Computed values

| formula | symmetry | case | method | remark | ΔH_f [eV atom⁻¹] |
|---|---|---|---|---|---|
| HfZrS3O | Imma | Imm2 order with 36% unlike pairs | r²SCAN | doubtful: it includes the strain energy of another functional's geometry | -2.14 |
| Mo3C | Pnma, #62 | - | PBEsol | - | -0.03 |
| AlB2N3 | C2/m | - | r2SCAN+rVV10 | doubtful: it includes the strain energy of another functional's geometry | -1.07 |
| PtCoSi | F-43m | - | PBEsol | - | -0.57 |
| lithium thioantimonate (Li3SbS4) | I-42m, #121 | - | PBEsol | - | -0.85 |
| TaNbRu5Co | Pmm2, #25 | - | PET-OMat-S (machine-learned potential) | - | -0.14 |
| ErMn6Sn4Ge2 | P6/mmm, #191 | - | PBE | - | -0.21 |
| Sn2OF2 | C2/m, #12 | - | rev-vdW-DF2 | - | -2.01 |
| Sc2In2YN5 | R3m, #160 | - | PBEsol | - | -1.14 |
| TaMo2 | Fmmm | - | PET-MAD-S 1.6 (machine-learned potential) | - | -0.07 |
| ordered Ga0.5Al0.5Sb | Cm, #8 | - | vdW-DF-cx | doubtful: it includes the strain energy of another functional's geometry | -0.10 |
| ordered Mg0.5Cd0.5SnO3 | R3, #146 | - | LAK | doubtful: it includes the strain energy of another functional's geometry | -2.10 |
| Ge2BiSbTe5 | P3m1, #156 | - | rev-vdW-DF2 | - | -0.14 |
| sodium orthostannate (Na4SnO4) | P-1, #2 | - | revPBE | doubtful: it includes the strain energy of another functional's geometry | -1.43 |
| calcium nitride fluoride (Ca2NF) | P-3m1, #164 | - | PBEsol | - | -1.99 |
| TiMoCu2 | P4mm, #99 | - | MACE-MPA-0 (machine-learned potential) | - | 0.03 |
| Rb3NbO8 | I-42m | - | PBEsol | - | -1.46 |
| Ba2ZrSnO6 | Fm-3m, #225 | - | LDA | - | -3.18 |
| Sc2LuAlO6 | P-6m2, #187 | - | r²SCAN | - | -3.57 |
| GaB5N4Sb2 | Amm2, #38 | - | PBE+D3(BJ) | - | 0.21 |
| GeSi4C | Cm, #8 | - | PBEsol | - | 0.18 |
| YAlN2 | P-3m1, #164 | - | PET-OMat-S (machine-learned potential) | - | -1.27 |
| luzonite-type In0.75Ga0.25As | P-43m, #215 | - | LDA | - | -0.23 |
| ordered ScIn0.5Al0.5O3 | R3, #146 | R3 atomic arrangement with 23% mixed pairs | LDA | - | -3.27 |